DFT results

According to HSE06, AgAlSiS4 (I-4) has a calculated minimum direct band gap of 4.17 eV, a calculated band-gap energy (incl. SOC) of 3.67 eV, a volumetric mass density of 3.19 g/cm³ and a decomposition energy (negative if stable) of 27 meV per atom.
At the HSE06 level, Gd2VO2Se2 (R-3m) shows a calculated minimum direct band gap of 2.79 eV and a calculated band-gap energy (incl. SOC) of 2.59 eV.